Computed values

CScW₂ [I4/mmm] / r2SCANh / net magnetization: 0.00 Bohr magnetons per atom
Mg₂Os₃Si [P6₃/mmc] / r²SCAN / net magnetization: 0.00 Bohr magnetons per atom
LuNa₂O₄Sc [P2/m] / HSE06 / net magnetization: 0.00 Bohr magnetons per atom
B₂K₃Pd₆ [R3̄m] / r²SCAN / net magnetization: 0.00 Bohr magnetons per atom
Be₃Ru₂ [P4/mbm] / r²SCAN / net magnetization: 0.00 Bohr magnetons per atom
AgF₆NO [R3] / r2SCAN+D4 / net magnetization: 0.00 Bohr magnetons per atom
PdS₄Se₂Zr₂ [P3̄m1] / r2SCAN+rVV10 / net magnetization: 0.00 Bohr magnetons per atom
BaLiLuS₃ [Cmcm] / HSE06+D3 / net magnetization: 0.00 Bohr magnetons per atom
CuLiSe [P4/nmm] / r²SCAN / net magnetization: 0.00 Bohr magnetons per atom
LiScSi₂Zn₂ [P3̄m1] / r²SCAN / net magnetization: 0.00 Bohr magnetons per atom
Ir₂Rh₃Sc [P3̄m1] / r²SCAN / net magnetization: 0.00 Bohr magnetons per atom
PaCO [C2/m] / r²SCAN / net magnetization: 0.00 Bohr magnetons per atom
B₂KPt₂ [I4/mmm] / r²SCAN / net magnetization: 0.00 Bohr magnetons per atom
AuLu₂ [Pnma] / r²SCAN / net magnetization: 0.00 Bohr magnetons per atom
AuLi₂ [Fm3̄m] / r²SCAN / net magnetization: 0.00 Bohr magnetons per atom
Pd₃Te₂ [R32] / r2SCAN+rVV10 / net magnetization: 0.00 Bohr magnetons per atom
BeSb2 [P-4m2] / r2SCAN+rVV10 / net magnetization: 0.00 Bohr magnetons per atom
Cs3Ca2Br7 [I4/mmm] / r2SCAN+rVV10 / net magnetization: 0.00 Bohr magnetons per atom
lithium thioindate (LiInS₂) [Pmc2₁] / PBEsol / net magnetization: 0.00 Bohr magnetons per atom
bismuth monoxide (BiO) [R3̄m] / LDA / net magnetization: 0.00 Bohr magnetons per atom
Pb2V2O7 [P21/c] / r2SCAN+rVV10 / net magnetization: 0.00 Bohr magnetons per atom
RhAgH2 [R-3m] / r²SCAN / net magnetization: 0.00 Bohr magnetons per atom
CuPbSr [P6₃/mmc] / PBEsol / net magnetization: 0.00 Bohr magnetons per atom
Ag2ZrBr6 [R-3] / r2SCAN+rVV10 / net magnetization: 0.00 Bohr magnetons per atom